- ZrTiAs2Te2 (Imm2): SevenNet-l3i5 (machine-learned potential) volume 22.0 Å³/atom
- Zn3Hg4STe6 (Cm): HSE06 hybrid DFT volume 31.0 Å³/atom